Simulation summary

crystal, space group, system, functional, E(ε) − E(0) [meV atom⁻¹], avg. in-plane stress (+ = tension) [GPa]
Au1 Bi2 Ni1 Sn6, #5, -1.5% biaxial strain in the (010) plane, PET-OMat-S (machine-learned potential), 3.497, -1.445